{"formula": "pristine C54 TiSi2(001)", "case": "C atom (bonded to H and 2 C, and to Ti of the surface; one of 4 alike) of intact adsorbed CoCp2, at a coverage of 0.64/nm²", "xc": "r2SCAN+rVV10", "remark": "the thin slab distorts; the surface is metastable, as it has a lower form; partly dissociated, with a bond stretched by over 18%", "carbon–hydrogen bond length [Å]": 1.08, "shortest C-C bond distance [Å]": 1.41, "max. C-C bond distance [Å]": 1.43, "C(adsorbate)-Ti(surface) bond distance [Å]": 2.39, "z − z(top heavy atom of the adsorbate-free surface) [Å]": 2.7}